DFT results

compound & case & method & remark & thermodynamically stable charge state across the entire band gap of Si [e] \\
\hline
a Si vacancy near the interface of Al2O3 on Si(001) & 1.8 Å into the Si from interface 2, the lower (001) face of Si against Al2O3, at a site bonded to 4 Si & DFT-r2SCAN & one site in one model; shallow levels aren't counted; the defect moves or rebonds away from this site; includes a wider rearrangement of the stack & 0.00 \\
Ge on Si's site near the interface of HfO2/SiO2 on Si(001) & within the amorphous HfO2 layer, at a distance of 0.2 Å from its first boundary with SiO2 (interface 2), site with 4 nearest-neighbor O & HISS & one site in one model; shallow levels aren't counted & 0.00 \\
vacant O site near the interface of the ZrO2/SiO2 stack on the (001) face of Si & 0.4 Å on the a-SiO2 side of interface 3, the second one between SiO2 and ZrO2, at a site bonded to 1 Si + 2 Zr & DFT-HSE06 & one site in one model; shallow levels aren't counted & 0.00 \\
O vacancy with added 2 H near the interface of SiO2 on Si(001) (model 3) & distance from interface 1 into the Si: 0.3 Å & TASK & one site in one model; shallow levels aren't counted & 0.00 \\
interstitial O in the Si2N2O/Si(001) interface region & distance to interface 1 = 4.4 Å, in a-Si2N2O, CN(Si) = 2 at q = 0, CN(Si) = 3 at q = -2 & DFT-HSE06 & one site in one model; shallow levels aren't counted; includes a wider rearrangement of the stack & 0.00 \\